{"formula": "Pb2AlTaO6", "sg": "No. 123", "case": "on the lattice of Pb2FeTaO6", "xc": "MS2", "calculated lowest direct bandgap [eV]": 1.619}